Calculated properties

With transition-state theory on r2SCAN+rVV10, we obtain for the reaction Si-Si + H2S → Si-SH + H-Si of one molecule with one Si-Si bond in a-Si:H with 10 at.% H (H₁₂Si₁₀₈ model) (at one 2.35 Å bond picked for a low transition state, with the attacked Si bonded to 4 Si, and the leaving Si to 4 Si at angles of 99°, 104° and 119° to the bond) (remark: not checked against measurements; a learned potential made the glass; some cells of the glass have a lower form; the highest of 2 saddles; no tunnelling or back reaction) a log10 of the rate per bond in s⁻¹ (in equilibrium with the gas at 1 bar, 400 °C) of 2.1 and a log10 of the rate per bond in s⁻¹ (in equilibrium with the gas at 1 bar, 900 °C) of 3.7. Calculations on the reaction Na-O + NH3 → Na-NH2 + H-O of one molecule with one Na-O bond in glassy Na₂Si₂O₅ (at one 2.27 Å bond picked for a low transition state, with the attacked Na bonded to 4 O, and the leaving O to 1 Si and 3 Na at angles of 88°, 120° and 139° to the bond) with transition-state theory on r2SCAN+rVV10 (remark: not checked against measurements; a learned potential made the glass; other bonds change too; may be several orders of magnitude too high; the search is unsure in glasses with a metal; rough, as the saddle's unstable mode wasn't resolved; includes a lasting rearrangement of the glass; a higher saddle may lie on the way; no tunnelling or back reaction) yield a log10 of the rate per bond in s⁻¹ (in equilibrium with the gas at 1 bar, 25 °C) of -6.5.